Calculated properties

crystal  system  functional  remark  result
OH-terminated monoclinic HfO2(-111) (2.3 terminal and 2.3 bridging OH nm⁻²)  reaction [C6H6N]* + MoCl5 → Cl* + [C6H6N]MoCl4 at a full inhibitor layer of aniline (bound by aniline + OH* → C6H6N* + H2O; 4.6 per nm²), lateral cell area: 1.31 nm²  rev-vdW-DF2//r2SCAN+rVV10  not checked against measurements; a higher saddle may lie on the way; an unconfirmed saddle  energy of the transition state with respect to the separated reactants 2.82 eV; activation energy from the adsorbed state 3.36 eV
clean ruthenium (0001) surface  reaction Ru(acac)2(CO)2 → Ru(acac)2(CO)* + CO* (Ru(acac)2(CO)2 = bis(acetylacetonato)dicarbonylruthenium) at a full inhibitor layer of acetic acid (bound by AcOH → C2H3O2* + ½ H2; 7.6 per nm²), lateral cell area: 1.57 nm²  optB88-vdW//r2SCAN+rVV10  not checked against measurements; from a constrained structure, not a true saddle; its electronic state is in doubt; the inhibitors move aside, over an unknown barrier  energy of the transition state with respect to the separated reactants 5.19 eV; activation energy from the adsorbed state 5.90 eV; ETS(inhibited) − ETS(uninhibited), each at its best site 8.06 eV